Calculated properties

Nb3Ta4W3 (Amm2, No. 38) | HSE06 (remark: doubtful) | energy of mixing ΔE_mix (reference states: Ta2W3 and Ta2Nb3, both in space group I4/mmm) 16.30 meV per atom